First-principles data

amorphous-phase InGaZnO$_4$, O atom (neighbours Zn at 1.86 Å (which has 3 O), In at 2.04 Å (5 O), In at 2.10 Å (5 O); 3.3 Å from the defect) at an O vacancy (charge +2; the missing O was bonded to 2 In and 1 Ga; nearest metals In at 2.3 Å, Ga at 2.9 Å, In at 3.0 Å, Ga at 3.7 Å and Ga at 3.8 Å)
functional: LAK ΔSCF on r2SCAN geometries
remark: not checked against measurements; a learned potential made the glass; without the cell's charged background, about 0.2 eV higher per unit of positive charge
O 1s core-level binding energy shift relative to the O average in the defect-free film: -0.15 eV